Computed values

Q: What does r2SCAN+rVV10 give for (C3H5ON2)(NO3) in No. 9?
A: The heat of formation is -0.26 eV atom⁻¹.